At the HSE06 level, C on Si's site near the interface of nitrided SiO2 on 4H-SiC(11-20) (site coordinated to 4 C in the 4H-SiC layer, at a distance of 3.7 Å from interface 2) (remark: one site in one model; this method missed its lab check) shows an isotropic C-13 hyperfine coupling of the atom with the most spin (charge state -1) of 130.8 MHz.